Computed values

| Formula | Space group | Theory | Result |
|---|---|---|---|
| Mg3Ga2Sn | P4/mmm, #123 | DFT-r2SCAN | gallium 4s occupation number per atom 1.6; occupied Ga 4s band centre relative to EF -5.98 eV; gallium 4p occupation number per atom 2.8; occupied Ga 4p band centre relative to EF -2.98 eV; tin 5s occupation number per atom 1.7; occupied Sn 5s band centre relative to EF -7.24 eV |
| PaCu2Sn | P6_3/mmc, #194 | DFT-r2SCAN | protactinium 6d occupation number per atom 3.4; occupied Pa 6d band centre relative to EF -3.03 eV; protactinium 5f occupation number per atom 1.7; occupied Pa 5f band centre relative to EF -1.02 eV; copper 3d occupation number per atom 9.6; occupied Cu 3d band centre relative to EF -3.74 eV |
| jadarite NaLiHSiB3O8 | - | DFT-r2SCAN | hydrogen 1s occupation number per atom 0.4; DOS-weighted average of E − E_VBM over occupied H 1s states -6.88 eV; silicon 3p occupation number per atom 0.9; DOS-weighted average of E − E_VBM over occupied Si 3p states -4.59 eV; boron 2p occupation number per atom 1.1; DOS-weighted average of E − E_VBM over occupied B 2p states -5.15 eV |
| La4IrAg2 | C2/m, #12 | DFT-r2SCAN | silver 4d occupation number per atom 9.7; occupied Ag 4d band centre relative to EF -5.26 eV |